Simulation summary

formula & symmetry & case & functional & remark & isotropic ¹⁷⁷Hf hyperfine coupling a [MHz] & axial ¹⁷⁷Hf hyperfine coupling b (A∥ = a + 2b) [MHz] \\
\hline
monoclinic HfO2 & P21/c & vacancy of Hf next to a vacancy of O, charge -3, spin 1/2, on the O site with 3 Hf at a mean 2.08 Å, about C1 symmetry, nucleus: Hf with 7 O at 2.05 to 2.25 Å, 3.37 Å from the atom with the most spin & r2SCAN on HSE06 geometries & hardly checked against measurements for such a metal; the orbital term is left out, and may be large; the isotropic part lacks core polarization & 22.2 & -0.50 \\